First-principles data

compound; case; theory; Si-Si distance (bond to the leaving group) [Å]; Si-F distance (new bond) [Å]; angle between the new bond and the bond to the leaving group [degrees]
intermediate in the aqueous cleavage of the Si-Si bond of SiH(OH)-Si on an edge of a ten-atom cage cut from silicon and capped with H, as on a (100) face (a cluster model of silicon) by HF with H3O⁺; "3 further explicit waters, etchant at 1 mol/L, its parts already together, associative path; at this point: adduct"; B3LYP-D4/C-PCM; 2.467; 1.868; 173